First-principles data

| formula | symmetry | functional | minimum optical phonon frequency ω$_{min}$ at the Γ point (imaginary modes negative) [cm⁻¹] |
|---|---|---|---|
| Sr5In | R32 | MACE-MPA-0 (machine-learned potential) | -29.05 |